Computed values

r²SCAN ΔSCF on r²SCAN+rVV10 geometries predicts that a surface Mg atom (bonded to 5 O, and to O of the adsorbate; 1.1 Å below the adsorbate-free surface's top heavy atom; one of 3 alike) beside the adsorbed product of the step OH* + MeSO3H → O3SMe* + H2O on hydroxylated MgO(111) (13.1 bridging OH/nm²) (areal coverage of 1.09 per square nanometer) (remark: its lab check passed, but had no case like this; the product may have lower forms) has a core-level Mg 2p3/2 binding-energy shift (relative to the substrate's own line) of 0.28 eV, an initial-state part of the Mg 2p3/2 shift (relative to the substrate's own line) of 0.16 eV and a final-state (screening) part of the Mg 2p3/2 shift (relative to the substrate's own line) of 0.12 eV.